Calculated properties

The (110) surface of C49 TiSi2 (Cmcm) (6.8 Å film) was studied in HSE12s (remark: doubtful), where its near-Fermi-level density of states (DOS, window half-width ≈ 0.2 eV) equals 0.361 states/eV per atom.

Within HISS+SOC, the (010) Sc3PTe surface (No. 11) (7.8 Å film) is found to have a near-Fermi-level density of states (DOS, window half-width ≈ 0.2 eV) of 0.484 states/eV per atom.

Within BEEF-vdW, the (010) RuNi4 surface (No. 71) (5.3 Å film) is found to have a near-Fermi-level density of states (DOS, window half-width ≈ 0.2 eV) of 1.644 states/eV per atom, a DOS spin polarization near EF of -21.01 % and a maximum site-projected spin moment of 0.649 Bohr magnetons.

Within DFT-r2SCAN, SrAuZn2Sn (No. 107) is found to have a near-Fermi-level density of states (DOS, window half-width ≈ 0.2 eV) of 0.334 states/eV per atom.

Within BLYP, the (11-20) La2YSc surface (No. 160) (5.3 Å film) is found to have a near-Fermi-level density of states (DOS, window half-width ≈ 0.2 eV) of 2.042 states/eV per atom.

the (001) MgRuO4 surface (No. 13) (12.6 Å film) was studied in optB86b-vdW, where its near-Fermi-level density of states (DOS, window half-width ≈ 0.2 eV) equals 0.688 states/eV per atom.

Within optPBE-vdW, the (11-20) Zr2TiVN4 surface (No. 160) (6.2 Å film) is found to have a near-Fermi-level density of states (DOS, window half-width ≈ 0.2 eV) of 0.565 states/eV per atom.

The (100) surface of CaScSe2 (P4/nmm) (6.0 Å film) was studied in DFT-HSE06, where its near-Fermi-level density of states (DOS, window half-width ≈ 0.2 eV) equals 0.385 states/eV per atom.

the (100) SrAg3Ga surface (No. 107) (9.4 Å film) was studied in optB88-vdW (remark: doubtful), where its near-Fermi-level density of states (DOS, window half-width ≈ 0.2 eV) equals 0.396 states/eV per atom.

Within DFT-HSE06, PtNi2Cu3 (No. 8) (remark: doubtful: a missing or small moment may come from starting with too little spin, or none) is found to have a near-Fermi-level density of states (DOS, window half-width ≈ 0.2 eV) of 0.441 states/eV per atom.

An isolated sheet of Ti2Sn3Se10 (No. 12) (2 layers) was studied in MS1 (remark: doubtful: the cells may differ in a second way, such as a distortion that only some of them made, so their differences needn't come from the stated change), where its near-Fermi-level density of states (DOS, window half-width ≈ 0.2 eV) equals 0.221 states/eV per atom.

the (11-20) AgCu3 surface (No. 166) (6.6 Å film) was studied in r²SCAN+D3(BJ)-ATM (remark: doubtful), where its near-Fermi-level density of states (DOS, window half-width ≈ 0.2 eV) equals 0.251 states/eV per atom.